- CaSb2O4 (P42/mbc): r2SCAN ΔEf -2.0 eV/atom